Compound; Case; Functional; Remark; Common logarithm of the zero-point-corrected back-reaction rate in s⁻¹ at 125 °C; Common logarithm of the zero-point-corrected back-reaction rate in s⁻¹ at 400 °C
SiO2/Si0.75Ge0.25(001) strained to Si; Si dangling bond (backed by two Si and one Ge, a centre of the Pb family) near the interface, 0.9 Å into the Si0.75Ge0.25 from interface 1, total charge 0, reaction: Si-H + H2S → Si-SH + H2; HISS + transition-state theory with a kT/h prefactor; "one path at one site in one model; the products have a lower arrangement; not checked against measurements"; -2.9; 3.8